Computed values

| crystal | symmetry | measured | method | result |
|---|---|---|---|---|
| Ac4O2Se3F2 | P-3m1 | - | r2SCAN shifted to the HSE06 gap | n_⊥c (λ = 589 nm) 2.26; n (E ∥ c, λ = 589 nm) 2.33 |
| Cs2CeSe2Cl2 | I4/mmm | - | r2SCAN+rVV10 shifted to the HSE06 gap | n_⊥c (λ = 589 nm) 2.60; n (E ∥ c, λ = 589 nm) 1.96 |
| Ca2HoTaO6 | P21/c | - | r2SCAN shifted to the HSE06 gap | RI at 589 nm (49° from the c axis) 1.99; refractive index along the b axis at 589 nm 2.01; refractive index at 589 nm in a direction 14° from the a axis 2.01 |
| Na2ThTeO6 | R-3 | - | r2SCAN shifted to the HSE06 gap | n_⊥c (λ = 589 nm) 1.85; n (E ∥ c, λ = 589 nm) 1.84 |
| CsSrRuCl6 | P312 | - | r2SCAN+rVV10 shifted to the HSE06 gap | n_⊥c (λ = 589 nm) 1.75; n (E ∥ c, λ = 589 nm) 1.72 |
| C30H18N6 | P-1 | - | r2SCAN+rVV10 shifted to the HSE06 gap | RI (λ = 589 nm, close to the ac-plane normal) 1.62; refractive index at 589 nm in a direction 24° from the a axis 2.06; RI at 589 nm (25° from the c axis) 2.36 |
| SrCaMnS3 | Cmcm | - | r2SCAN shifted to the HSE06 gap | refractive index along the a axis at 589 nm 2.32; refractive index along the b axis at 589 nm 2.24; n (E ∥ c, λ = 589 nm) 2.28 |
| C10H10N4NiS4 | C2/c | - | r2SCAN+rVV10 shifted to the HSE06 gap | refractive index along the b axis at 589 nm 0.00; n (E ∥ c, λ = 589 nm) 1.70; index of refraction for 589 nm light polarized perpendicular to the bc-plane 2.25 |
| K3CrS3 | C2/m | - | r2SCAN+rVV10 shifted to the HSE06 gap | refractive index at 589 nm in a direction 45° from the a axis 1.74; RI at 589 nm (33° from the c axis) 1.85; refractive index along the b axis at 589 nm 1.92 |
| CsSbBrF3 | P-1 | - | r2SCAN shifted to the HSE06 gap | refractive index at 589 nm in a direction 48° from the a axis 1.66; refractive index at 589 nm in a direction 34° from the b axis 1.83; RI at 589 nm (27° from the c axis) 1.84 |
| NaCa2Si3O8(OH) | P-1 | - | r2SCAN shifted to the HSE06 gap | refractive index at 589 nm in a direction 17° from the a axis 1.60; RI at 589 nm (26° from the c axis) 1.61; refractive index at 589 nm in a direction 4° from the b axis 1.63 |
| LiAcTh2N4 | Cmcm | - | r2SCAN shifted to the HSE06 gap | refractive index along the a axis at 589 nm 3.04; refractive index along the b axis at 589 nm 2.89; n (E ∥ c, λ = 589 nm) 2.68 |
| Na2WO2F4 | Pbcn | - | r2SCAN shifted to the HSE06 gap | refractive index along the a axis at 589 nm 1.67; refractive index along the b axis at 589 nm 1.62; n (E ∥ c, λ = 589 nm) 1.57 |
| Rh2O3(II)-type In2O3 | - | In2O3 (Ia-3): refractive index 2.043 (single crystal, at 800 nm), refractive index 2.1 | r2SCAN shifted to the HSE06 gap | refractive index along the a axis at 589 nm 2.13; refractive index along the b axis at 589 nm 2.14; n (E ∥ c, λ = 589 nm) 2.14 |
| Tl2SmErS4 | P2/m | - | r2SCAN+rVV10 shifted to the HSE06 gap | refractive index along the b axis at 589 nm 2.74; refractive index along the a axis at 589 nm 2.74; n(589 nm, E ⊥ ab) 2.82 |
| Pr2Br5 | P21/m | - | r2SCAN+rVV10 shifted to the HSE06 gap | refractive index along the a axis at 589 nm 1.98; n(589 nm, E ⊥ ab) 2.27; refractive index along the b axis at 589 nm 2.93 |
| Na2HgGaF8 | Cmmm | - | r2SCAN shifted to the HSE06 gap | refractive index along the a axis at 589 nm 0.00; refractive index along the b axis at 589 nm 1.74; n (E ∥ c, λ = 589 nm) 1.55 |
| LiAg2PaS4 | P2/m | - | r2SCAN shifted to the HSE06 gap | RI at 589 nm (33° from the c axis) 3.00; refractive index along the b axis at 589 nm 3.35; refractive index at 589 nm in a direction 16° from the a axis 3.50 |
| ordered Cd0.2Zn0.8Se | P3m1 | - | r2SCAN shifted to the HSE06 gap | n_⊥c (λ = 589 nm) 2.66; n (E ∥ c, λ = 589 nm) 2.72 |
| LaVSe4 | P-1 | - | r2SCAN+rVV10 shifted to the HSE06 gap | refractive index at 589 nm approximately along c* 3.11; refractive index at 589 nm in a direction 14° from the a axis 3.46; refractive index at 589 nm in a direction 10° from the b axis 3.77 |
| CrTaO4 | P2/c | - | r2SCAN+U shifted to the HSE06 gap | refractive index along the b axis at 589 nm 2.22; refractive index nearly perpendicular to (100) at a wavelength of 589 nm 2.27; RI at 589 nm (4° from the c axis) 2.29 |
| ScAsO4 | Cmcm | - | r2SCAN shifted to the HSE06 gap | refractive index along the a axis at 589 nm 1.78; refractive index along the b axis at 589 nm 1.87; n (E ∥ c, λ = 589 nm) 1.84 |
| RaSr2Y6O12 | P-6 | - | r2SCAN shifted to the HSE06 gap | n_⊥c (λ = 589 nm) 1.95; n (E ∥ c, λ = 589 nm) 1.98 |
| Tl2PbCuF6 | P-1 | - | r2SCAN shifted to the HSE06 gap | refractive index at 589 nm approximately along c* 1.76; refractive index at 589 nm in a direction 34° from the a axis 1.82; refractive index at 589 nm in a direction 34° from the b axis 1.82 |
| C12H8N2O4Pd | P21/c | - | r2SCAN+rVV10 shifted to the HSE06 gap | refractive index at 589 nm in a direction 24° from the a axis 1.60; RI at 589 nm (25° from the c axis) 2.09; refractive index along the b axis at 589 nm 2.11 |
| Li2CdPuCl8 | P2/m | - | r2SCAN+rVV10 shifted to the HSE06 gap | refractive index at 589 nm in a direction 39° from the a axis 1.92; refractive index along the b axis at 589 nm 1.97; RI at 589 nm (42° from the c axis) 2.13 |
| NaVS2 | R3m | - | r2SCAN shifted to the HSE06 gap | n_⊥c (λ = 589 nm) 2.94; n (E ∥ c, λ = 589 nm) 2.47 |
| SnTeO4 | Pnc2 | - | r2SCAN shifted to the HSE06 gap | refractive index along the a axis at 589 nm 2.39; refractive index along the b axis at 589 nm 2.40; n (E ∥ c, λ = 589 nm) 2.18 |
| RbB3O5 | P212121 | - | r2SCAN shifted to the HSE06 gap | refractive index along the a axis at 589 nm 1.54; refractive index along the b axis at 589 nm 1.58; n (E ∥ c, λ = 589 nm) 1.54 |
| Cs2PaSe3 | C2/m | - | r2SCAN+rVV10 shifted to the HSE06 gap | n(589 nm, E ⊥ ab) 2.13; refractive index along the b axis at 589 nm 2.18; refractive index along the a axis at 589 nm 2.19 |
| Zn3PBr2Cl | Pm | - | r2SCAN+rVV10 shifted to the HSE06 gap | refractive index at 589 nm in a direction 17° from the a axis 2.17; RI at 589 nm (16° from the c axis) 2.19; refractive index along the b axis at 589 nm 2.22 |
| C6H3Cl2OTl | P21/c | - | r2SCAN+rVV10 shifted to the HSE06 gap | refractive index at 589 nm in a direction 23° from the a axis 1.77; RI at 589 nm (28° from the c axis) 2.05; refractive index along the b axis at 589 nm 2.18 |